Formula; Symmetry; Case; Theory; Remark; Result
Co5Pd; P-3m1; (10-10) surface, 4.4 Å film; r²SCAN; -; computed bandgap energy 0.00 eV
La4AgAl (110) surface; P4/mmm; t_film = 8.2 Å; r2SCAN+rVV10; -; computed bandgap energy 0.00 eV
KAg2PSe4; I-42m; (100) surface, 3.4 Å film; r2SCAN+rVV10; -; surface energy γ 0.29 J m-2
Au5Zn2Ga2; -; (001) film, with a thickness of about 10 Å, orientation given in the ordered crystal's own axes; BEEF-vdW; -; work function φ 4.52 eV
V5Mn6Ge; Cmmm; (010) surface, 6.0 Å film; PBEsol; doubtful; magnetization M 0.35 μB/atom
Ca2RhGeSn; C2/m; -; r²SCAN; -; shortest interatomic distance 2.452 Å
InAl3As4; P-4m2; Ge_As (site 1 of 5), 12.5% Ge-doped; r²SCAN; -; "unit-cell parameter a 4.056 Å; c-axis length 23.54 Å; mean distance between the dopant and its 4 nearest neighbours 2.650 Å; relative change in mean atomic volume 0.102 %"
RuRhPtAl3; Amm2; (010) surface, 8.3 Å film; r²SCAN; -; work function φ 4.86 eV
TiV; P4/nmm; -; MEAM (force field); -; lowest q = 0 optical phonon frequency ν_opt (minus sign if imaginary) 199.9 cm⁻¹
SrCa3Cu4; P3m1; Sc_Ca (site 3 of 3), 1 out of 12; r2SCAN+D3(BJ)-ATM; -; substitution energy 0.43 eV
In2Al3GaTe5Se; Cm; -; rev-vdW-DF2; -; formation energy per atom -0.39 eV/atom
AgAuAl2O4; C2/m; -; PBEsol; -; effective mass of electrons 0.66 m_0
RuO2; P42/mnm; Pd substituting for Ru, 1 in 8; optB88-vdW; doubtful: it includes the strain energy of another functional's geometry; substitution energy 1.75 eV
Co2PtSi2 (100) surface; P4/mbm; t_film = 13.2 Å; HSE06; -; computed bandgap energy 0.00 eV
IrPt2 (10-10) surface; P-3m1; t_film = 16.7 Å; LDA; -; computed bandgap energy 0.00 eV
MgZr2Mo (110) surface; P4/mmm; t_film = 4.8 Å; mBEEF; -; computed bandgap energy 0.00 eV